Computed values

With r²SCAN, we obtain for a Ga atom (bonded to 4 O; to 5 O without the defect; 2.33 Å from the defect) at an O vacancy (charge 0; the missing O was bonded to 3 Ga; nearest metals Ga at 1.4 Å, Ga at 1.7 Å, Ga at 2.3 Å, Ga at 3.0 Å and Ga at 3.6 Å) in amorphous form of Ga2O3 (remark: not checked against measurements; a learned potential made the glass; with the core hole its sign may differ) an initial-state ΔBE(Ga 1s) vs. the Ga mean in the defect-free film of 0.25 eV and an initial-state gallium 1s core-electron binding energy minus that of the same atom without the defect of 0.38 eV.
Calculations on a Ga atom (bonded to 4 O; 3.57 Å from the defect) at an O vacancy (charge +2; the missing O was bonded to 1 In, 2 Ga and 1 Zn; nearest metals Ga at 1.9 Å, Zn at 2.2 Å, In at 2.3 Å, Ga at 2.4 Å and Ga at 3.5 Å) in a-InGaZnO (In:Ga:Zn = 1:4:1) with r²SCAN (remark: not checked against measurements; a learned potential made the glass; includes a lasting rearrangement of the glass; without the cell's charged background, about 0.2 eV higher per unit of positive charge; with the core hole its sign may differ) yield an initial-state ΔBE(Ga 1s) vs. the Ga mean in the defect-free film of -0.35 eV and an initial-state gallium 1s core-electron binding energy minus that of the same atom without the defect of -0.01 eV.
With r²SCAN, we obtain for a Ga atom (bonded to 4 O; 3.68 Å from the defect) at an O vacancy (charge 0; the missing O was bonded to 3 Ga; nearest metals Ga at 1.5 Å, Ga at 1.7 Å, Ga at 2.4 Å, Ga at 3.1 Å and Ga at 3.4 Å) in amorphous Ga-Zn oxide (Ga:Zn = 5:1) (remark: not checked against measurements; a learned potential made the glass; with the core hole its sign may differ) an initial-state ΔBE(Ga 1s) vs. the Ga mean in the defect-free film of 0.37 eV and an initial-state gallium 1s core-electron binding energy minus that of the same atom without the defect of 0.14 eV.
With r²SCAN, we obtain for a Ga atom (bonded to 4 O; 2.52 Å from the defect) at an O vacancy holding two H (charge +2; as one H on metal and a hydroxyl; the missing O was bonded to 3 Ga; nearest metals Ga at 1.8 Å, Ga at 2.1 Å, Ga at 2.1 Å, Ga at 3.1 Å and Ga at 3.6 Å) in amorphous In-Ga oxide (In:Ga = 1:5) (remark: not checked against measurements; a learned potential made the glass; without the cell's charged background, about 0.2 eV higher per unit of positive charge; with the core hole its sign may differ) an initial-state ΔBE(Ga 1s) vs. the Ga mean in the defect-free film of 0.14 eV and an initial-state gallium 1s core-electron binding energy minus that of the same atom without the defect of 0.39 eV.
With r²SCAN, we obtain for a Ga atom (bonded to 4 O; 3.70 Å from the defect) at interstitial H (charge -1; as a hydroxyl; nearest metals Ga at 2.4 Å, Zn at 2.5 Å, Zn at 3.1 Å, Ga at 3.1 Å and Zn at 3.2 Å) in amorphous gallium-zinc oxide (2:1 Ga:Zn) (remark: not checked against measurements; a learned potential made the glass; it may ionize in a larger cell; metals trap two of the electrons; without the cell's charged background, about 0.2 eV higher per unit of positive charge; with the core hole its sign may differ) an initial-state ΔBE(Ga 1s) vs. the Ga mean in the defect-free film of -0.12 eV and an initial-state gallium 1s core-electron binding energy minus that of the same atom without the defect of -0.13 eV.
Calculations on a Ga atom (bonded to 5 O; 3.84 Å from the defect) at interstitial H (charge +1; as a hydroxyl; nearest metals Zn at 2.3 Å, Ga at 2.3 Å, Zn at 2.8 Å, Ga at 2.9 Å and Ga at 3.0 Å) in amorphous In-Ga-Zn oxide (In:Ga:Zn = 1:3:2) with r²SCAN (remark: not checked against measurements; a learned potential made the glass; includes a lasting rearrangement of the glass; without the cell's charged background, about 0.2 eV higher per unit of positive charge; with the core hole its sign may differ) yield an initial-state ΔBE(Ga 1s) vs. the Ga mean in the defect-free film of -0.24 eV and an initial-state gallium 1s core-electron binding energy minus that of the same atom without the defect of -0.02 eV.